## monoclinic Ti3S4Te2 (C2/m)
r2SCAN+D3(BJ) results
average distance from the Ti site to its first coordination shell: 2.496 angstrom

## monoclinic Ti4Ga2S (C2/m)
r²SCAN results
average distance from the Ti site to its first coordination shell: 2.349 angstrom